formula & space group & theory & density of states within about 0.2 eV of the Fermi level [states/eV per atom] & mean Fermi velocity [10⁵ m/s] & energy relative to the R3m structure [meV/atom] \\
\hline
AgInTe2 & P4/mmm & PBEsol & 0.429 & 8.135 & 27.08 \\